Simulation summary

Al$_{2}$CuAgS$_{4}$ (I$\bar{4}$2m)
functional: LDA
hole effective mass (harmonic mean over directions): 0.512 m_0
Hill shear modulus: 28.57 GPa
Hill-averaged Young's modulus: 77.61 GPa
elastic constant C$_{11}$: 116.1 GPa
elastic constant C$_{12}$: 82.64 GPa

ordered Cd$_{0.75}$Zn$_{0.25}$Te$_{0.75}$S$_{0.25}$ (Pmm2), under uniaxial strain of -1% in the [001] direction
functional: HSE06
lowest optical phonon frequency at Γ (imaginary shown as negative): 34.49 cm⁻¹

ordered AlP$_{0.5}$Sb$_{0.5}$ (Pmc2$_{1}$), (001) plane strained biaxially by -0.5%
functional: r2SCAN
atomic volume: 24.4 A^3/atom

B$_{2}$Al$_{2}$NAs$_{2}$P (P1)
functional: HSE06
average bond length from As to its 2 closest atoms: 2.134 Å

ordered Ba$_{1.5}$Ca$_{0.5}$IrAgN (Fmmm)
functional: HSE06
theoretical electronic band gap: 0.00 eV

zinc-blende ZnS (F$\bar{4}$3m), (110) plane strained biaxially by -0.8%
functional: HSE06
theoretical electronic band gap: 3.33 eV
observed: ZnS (sphalerite, F-43m): band gap 3.8 eV (p-type)

Li$_{4}$OBr$_{2}$ (I4/mmm)
functional: DD-RSH-CAM
theoretical direct band gap: 7.837 eV

IrBa$_{2}$O$_{4}$ (I4/mmm), uniaxially strained by -1.5% along [110], zero transverse strain
functional: r2SCAN
lowest optical phonon frequency at Γ (imaginary shown as negative): 95.68 cm⁻¹

LaRh2Zn4 (I4/mmm)
functional: HSE06
remark: without LO-TO splitting
highest phonon wavenumber at q = 0 (without LO–TO splitting): 240 cm⁻¹

AlScCdSe$_{3}$Te (P1)
functional: r2SCAN
remark: without LO-TO splitting
highest phonon wavenumber at q = 0 (without LO–TO splitting): 358 cm⁻¹

Al$_{5}$CoLa (P4/mmm)
functional: MACE-MPA-0 (machine-learned potential)
bulk modulus B: 89 GPa

VGa (Cmcm), +0.75% biaxial strain in the (001) plane
functional: CHGNet 0.3.0 (machine-learned potential)
remark: without LO-TO splitting
highest phonon wavenumber at q = 0 (without LO–TO splitting): 228 cm⁻¹

Ti$_{3}$SeS (Cmcm), lattice fixed to that of Zr$_{3}$SeS
functional: PET-OMat-S (machine-learned potential)
remark: without LO-TO splitting
highest phonon wavenumber at q = 0 (without LO–TO splitting): 363 cm⁻¹

Cu$_{4}$NaP$_{3}$ (R$\bar{3}$m)
functional: r2SCAN+D3(BJ)-ATM
average DOS within approximately ±0.2 eV of the Fermi level: 0.425 states/eV per atom

RbCsS (R$\bar{3}$m)
functional: PBEsol
formation energy: -1.05 eV/atom

AuZr$_{2}$P (Amm2)
functional: PBEsol
polycrystalline Poisson's ratio ν (Hill average): 0.329
longitudinal wave velocity of the polycrystalline aggregate: 5.051 km s⁻¹
polycrystalline transverse sound velocity: 2.547 km s⁻¹
Debye temperature derived from elastic moduli: 322.3 K